PET-OMat-S (machine-learned potential) gives a neutral silver vacancy defect in Mo3Ag [Cmmm] (36-atom cell, Mo-rich) a defect formation enthalpy ΔH_f of 1.85 eV.
hybrid DFT (HSE06) predicts that LaPtBi [P63mc] has a calculated band gap E_g of 0.00 eV.
DFT (r2SCAN) gives Ti2InS [R3m] a DOS within ~0.2 eV of E_F of 0.771 states/eV per atom and a mean Fermi velocity ⟨v_F⟩ of 2.655 10⁵ m/s.
OFR2 gives a neutral palladium-on-platinum antisite defect in MgZrPtPd [F-43m] (32-atom cell, from the pure elements) (remark: doubtful: it includes the strain energy of another functional's geometry) a defect formation enthalpy ΔH_f of 0.69 eV.
SevenNet-0 (machine-learned potential) predicts that substitutional molybdenum on the silicon site in SiC2N4 [Pn-3m] (1 in 8) has an energy of substitution of 2.46 eV.
HISS predicts that the (100) face of Cs2SnBrI3 [Immm] (11.5 Å film) (remark: doubtful: it includes the strain energy of another functional's geometry) has a specific surface energy of 0.08 J/m².
DFT (r2SCAN) predicts that HfV2Ag2 [Cmcm] has an average distance d_avg from Hf to the 8 nearest atoms of 2.791 angstrom.
hybrid DFT (HSE06) gives the (11-20) surface of CuFeSb [R3m] (4.1 Å film) a calculated band gap E_g of 0.00 eV.
DFT (r2SCAN) gives a (110) film of MgTi2Mo (about 9 Å thick (on the ordered crystal's own axes), with Ag for the outermost Mg) a work function Φ of 4.24 eV.
DFT (r2SCAN) predicts that the (110) face of ZrTi4Co [P4/mmm] (4.2 Å film) has a magnetic moment of 0.01 μB per atom.
hybrid DFT (HSE06) predicts that Sn substituting for Nb in TiNbGe [I4/mmm] (1 in 10) has an energy of substitution of 1.73 eV.
DFT (r2SCAN) gives B4PAs2Sb [Cm] a harmonic average of the effective mass of holes over crystal directions of 0.236 m0.
hybrid DFT (HSE06) predicts that the (010) face of Sc2Mn2Ga2C [C2/m] (6.6 Å film) has a work function Φ of 3.58 eV.
hybrid DFT (HSE06) gives substitutional strontium on the potassium site in KNaTa2O6 [Fm-3m] (1 in 4) a calculated largest energy gap near the Fermi level of 3.663 eV and a calculated energy separation between the highest filled and lowest empty states of 0.000 eV.
hybrid DFT (HSE06) predicts that the (110) face of NiSbAs [Pmn21] (8.9 Å film) (remark: doubtful: it includes the strain energy of another functional's geometry) has a specific surface energy of 0.59 J/m².
GAM predicts that the (010) face of SrRh2Ga2 [Fddd] (7.8 Å film) has a calculated band gap E_g of 0.00 eV.